Calculations on (Be, Ti)-codoped w-AlN with Be on 25% and Ti on 25% of cation sites (0 GPa, Al24Be12Ti12N48 quasirandom supercell, single configuration, one polar domain) with r²SCAN (remark: not checked against measurements; linear only in small strains) yield a piezoelectric tensor element e33 of 2.29 C/m2, a piezoelectric tensor element e31 of -0.27 C/m2, a piezoelectric tensor element e15 of 0.05 C/m2 and an e31,f of -1.65 C/m2.
Calculations on the reaction Si-H + NH3 → Si-NH2 + H2 of one molecule with one Si-H bond in non-crystalline SiCN hydrogenated to 21 at.% H (cell formula Si46N32C26H28) (at one 1.49 Å bond picked for a low product, with the attacked Si bonded to 1 H, 2 N and 1 C, and the leaving H to 1 Si, at the transition state) with r2SCAN+rVV10 (remark: the glass is a bond-switching model) yield a QTAIM charge of the attacked Si center of 2.96 e, a Bader charge of the leaving hydrogen of -0.52 e, a net Bader charge on the reacting molecule's N of -1.51 e and a Bader charge on the transferred H atom of 0.38 e.
Calculations on an O atom (in CH2O; bonded to C, and to Si of the surface; accepting an H bond from O) of reacted HCHO (turned into CH3O2 (with OH from the slab, on Si)) on α-SiO2(0001) (quartz) with 9.7 geminal Si–OH groups per nm² (adsorbate coverage of 0.70 per nm²) with PBEsol ΔSCF on r2SCAN+rVV10 geometries (remark: not checked against measurements; other products may be lower) yield an O 1s core-level shift with respect to C-bound O in gaseous HCHO of -1.30 eV.
Calculations on the gas-phase reaction Hf(CH3)2Cp2 + SiH(OSiH3)3 → Hf(Si(OSiH3)3)(CH3)Cp2 + CH4 (second reactant: a molecular model of a hydride; surface modeled: silica) with ωB97X-D3(BJ) yield an entropy of reaction at 298 K and 1 bar of -46.4 J/(mol K) and a zero-point vibrational energy contribution to the heat of reaction of 2.7 kJ mol⁻¹.
Calculations on an extra Cu atom in amorphous Sc2O3 (charge -1, Fermi level at mid-gap, mean over cells' lowest sites) with PBEsol on r2SCAN geometries (remark: not checked against measurements; a learned potential made the glass) yield an E_sol vs. bulk Cu of 3.25 eV and an E_sol (ref. free Cu atom) of -0.82 eV.
Calculations on P42/nmc HfO2 containing 6.25 cation% Al, 6.25 cation% Sc and compensating vacancies on 3.12% of O sites (no applied stress, one SQS realization with cell contents Hf28Al2Sc2O62) with r2SCAN+rVV10 (remark: not checked against measurements; the tetragonal cell is distorted, and is tetragonal only on average) yield an ε_∞ (mean) of 4.60.
With RPBE//r2SCAN+rVV10, we obtain for the reaction C2H4(g) → C2H4* (addition to dangling bonds; one C atom bonds to the bare site) at a bare Si atom on otherwise H-covered 4H-SiC(0001) (co-adsorbed H on an adjacent Si, slab supercell with 0.98 nm² surface area per side) (remark: not checked against measurements) an E_ads of the unreacted molecule (negative = bound) of 0.12 eV and an energy of reaction, from isolated reactants to product of -0.20 eV.
Calculations on a pair of neutral Cl and Lu atoms in vacuum (lowest-energy state found, separate α and β spatial orbitals) with scalar-relativistic r2SCAN yield a net unpaired electron count at an internuclear distance of 0.3 Å of 0.00, a net unpaired electron count at an internuclear distance of 0.35 Å of 0.00, a net unpaired electron count at an internuclear distance of 0.4 Å of 0.00, a net unpaired electron count at an internuclear distance of 0.45 Å of 2, a net unpaired electron count at an internuclear distance of 0.5 Å of 0.00 and a net unpaired electron count at an internuclear distance of 0.6 Å of 0.00.
Calculations on a Ga atom (bonded to 4 O; 3.28 Å from the defect) at an O vacancy holding one H (charge -1; as H on metal; the missing O was bonded to 1 In, 1 Ga and 2 Zn; nearest metals Ga at 1.9 Å, Zn at 2.4 Å, Zn at 2.5 Å, In at 2.9 Å and Ga at 3.4 Å) in amorphous phase of InGaZnO4 (270 K/ps quench) with HSE06 on r2SCAN geometries (remark: such values missed their lab check; a learned potential made the glass; it may ionize in a larger cell; metals trap two of the electrons, and in HSE06 such forms are almost never as stable as charge +1) yield a ⁷¹Ga quadrupolar coupling constant C_Q of -9.5 MHz.
With ωB97X-D3(BJ), we obtain for gaseous RhH(SiH3)(hfac)(CO) (hfac: hexafluoroacetylacetonate) a permanent electric dipole moment (μ) of 1.10 D.
With PBEsol on HSE06 geometries, we obtain for an O vacancy (charge 0; 3.0 Å into the amorphous SiO2 from the interface at the Si face (0001) of 4H-SiC; nearest its centre are Si at 1.4 Å, Si at 1.5 Å and O at 1.9 Å) in a stack of nitrided SiO2 on the polar faces of 4H-SiC (remark: atoms' shifts narrowly missed their lab check; one small model of the interface) a defect-induced initial-state Si 2p CLS of a single atom at 1.4 Å from the centre of the defect of -0.48 eV, a defect-induced initial-state Si 2p CLS of a single atom at 1.5 Å from the centre of the defect of -0.53 eV, a defect-induced initial-state O 1s CLS of a single atom at 1.9 Å from the centre of the defect of 0.10 eV, a defect-induced initial-state O 1s CLS of a single atom at 2.2 Å from the centre of the defect of 0.02 eV, a defect-induced initial-state O 1s CLS of a single atom at 2.5 Å from the centre of the defect of 0.24 eV and a defect-induced initial-state O 1s CLS of a single atom at 2.6 Å from the centre of the defect of -0.12 eV.
Calculations on gaseous RuOCl⁻ (quintet, anion of: chlorooxoruthenium) with ωB97M-V//ωB97X-D3(BJ) yield an electronic energy difference (triplet minus quintet) of 0.24 eV.
Calculations on the aqueous equilibrium [MnF3(H2O)3]⁻ + F⁻ ⇌ [MnF4]²⁻ + 3 H2O with r2SCAN-D4/SMD//B3LYP-D4 with no outer waters (remark: the same calculation in ωB97M-V/SMD missed its lab check; the method's mean absolute error on like measurements is 8.8 log units) yield a binding constant expressed as log10 K at 25 °C of 11.7.
Calculations on interstitial Ru in YAG (Y3Al5O12) (Ia-3d) with DD-RSH-CAM (remark: a lower state may be missing; a further charge may be stable; a charge may not be stable; the carriers may be the host's own; this method missed its lab check) yield a highest stable defect charge state of 6 e.
With HSE06 on r2SCAN geometries, we obtain for an O atom (bonded to 4 In; 3.12 Å from the defect) at interstitial H (charge +1; as a hydroxyl; nearest metals Ga at 2.3 Å, In at 2.6 Å, In at 2.8 Å, In at 3.0 Å and In at 3.0 Å) in amorphous indium-gallium oxide (3:1 In:Ga) (remark: such values missed their lab check; a learned potential made the glass) an oxygen-17 quadrupolar coupling C_Q of 3.51 MHz.
Calculations on O trapped at a vacancy of Pt in PtAl2 (Fm-3m) (O next to 3 Al) with r²SCAN yield a shortest oxygen-aluminum distance of 1.86 Å and a d(O–V_Pt) with the vacancy at the nearest ideal Pt site of 1.08 Å.
Calculations on Al(C2H5)(acac) adsorbed on Al/Rh-terminated RhAl(110) (acac: acetylacetonate) with RPBE//rev-vdW-DF2 (remark: the same calculation in rev-vdW-DF2 missed its lab check) yield an E_f (vs. Al(s), CH4(g), H2O(g), H2(g)) of 6.15 eV.
With r²SCAN, we obtain for C substituting for Si at the coincidence interface of Si-terminated CoSi2(111) with Si-terminated 3C-SiC(111) (one solute atom per 1.10 nm², matched at 9:13 surface cells, rotated by 13.9°, SiC strained by 1.5% and 1.5%) (remark: this method missed its lab check; an idealized interface, with no sites tried inside the SiC) a change in ideal work of separation per segregant atom, Rice-Wang thermodynamic model, segregant on the CoSi2 fracture surface (negative if embrittling) of 0.87 eV and a change in work of separation per unit area, solute on the CoSi2 fracture surface of 0.13 J/m².
Calculations on NbN (Fm-3m) (in shear on (001) along [110], other stresses relaxed) with r²SCAN (remark: in r2SCAN the structure is unstable, or nearly so, even before it's strained) yield an elastic strain energy per atom at a shear strain of 1.4% of 0.4 meV per atom, an elastic strain energy per atom at a shear strain of 3.5% of 2.8 meV per atom, an elastic strain energy per atom at a shear strain of 7% of 12.2 meV per atom, an elastic strain energy per atom at a shear strain of 10.5% of 28.4 meV per atom, an elastic strain energy per atom at a shear strain of 14% of 49.7 meV per atom and an elastic strain energy per atom at a shear strain of 15.8% of 61.2 meV per atom.
Calculations on a pair of neutral Ca and Rb atoms in vacuum (lowest-energy state found, separate α and β spatial orbitals) with scalar-relativistic r2SCAN yield a ⟨S**2⟩ at r = 1.2 Å of 0.75, a ⟨S**2⟩ at r = 1.3 Å of 0.75, a ⟨S**2⟩ at r = 1.4 Å of 0.75, a ⟨S**2⟩ at r = 1.5 Å of 0.76, a ⟨S**2⟩ at r = 1.6 Å of 0.80 and a ⟨S**2⟩ at r = 1.8 Å of 0.79.
Calculations on the reaction P=O + NH3 → P(NH2)-OH of one molecule with one P=O bond in Si28B6P4O75 glass (a borophosphosilicate with Si, B and P in the atomic proportions 14:3:2) (at one 1.45 Å bond picked for a low transition state, with the attacked P bonded to O at 1.45, O at 1.56, O at 1.57 and O at 1.58 Å, and the double bond's O to P at 1.45 Å, the 1st of 2 such) with transition-state theory on r2SCAN+rVV10 (remark: not checked against measurements; the glass is a bond-switching model; may be several orders of magnitude too high; no tunnelling or back reaction) yield a log₁₀ of the elementary-step rate constant in s⁻¹ once the molecule has reached the bond, at 25 °C of -12.8 and a log10 of the rate in s⁻¹, normalized per bond, at the equilibrium gas loading for 1 bar and 25 °C of -12.8.
Calculations on CHCHCC on Cu(111) with rev-vdW-DF2 (remark: this method missed its lab check) yield an energy of formation from CH4(g) and H2(g) of 6.82 eV.
With CCSD(T)//ωB97X-D3(BJ), we obtain for the gas-phase dissociative ionization e⁻ + Rh(OH)2 → Rh(OH)⁺ + OH + 2 e⁻ (remark: not checked against measurements; a ground state's spin is unsure) an E_th (thermochemical, 0 K) of 11.76 eV.
Calculations on the aqueous cleavage of the Si-O bond of Si(CH3)3-OSi(OH)3 (a cluster model of a silylated oxide or low-k film) by water (helped by acetic acid) (with 3 extra water molecules treated explicitly, 1 mol L⁻¹ etchant, direct pathway involving no adduct) with ωB97M-V/SMD//B3LYP-D4 (remark: this method missed its lab check) yield a gas-phase electronic contribution to ΔG‡ at 25 °C of 57.5 kJ mol⁻¹, a continuum solvation contribution to ΔG‡ at 25 °C of -20.7 kJ mol⁻¹, a zero-point vibrational energy (ZPVE) contribution to the Gibbs energy of activation at 25 °C of -1.3 kJ mol⁻¹, a thermal enthalpy correction to ΔG‡ (excluding ZPE) at 25 °C of 1.6 kJ mol⁻¹ and a −TΔS‡ at 25 °C of 52.1 kJ mol⁻¹.